freestanding ZrO₂ membrane with (001) faces and 6 cation layers, derived from the polar oIII polymorph (Pca2_1), polar c axis, 1×2 cell, 2 OH⁻ on the P+ face and 2 H⁺ on the P− face, 2 In_Zr + 1 V_O per 53 Å² cell, In in the outermost cation layer of the P− face by PBEsol on r2SCAN+rVV10 geometries (remark: not checked against measurements) → E_sol per In (bixbyite In₂O₃ → monoclinic ZrO₂) -0.152 eV per In